Simulation summary

| Compound | Symmetry | Functional | Result |
|---|---|---|---|
| TaZr4TiN6 | P4mm | r²SCAN+D3(BJ)-ATM | DOS within ~0.4 eV of E_F 0.356 states/eV per atom |
| InZr₃Hf₂ | P4/mmm, No. 123 | DFT (PBEsol) | incompressibility 100 GPa |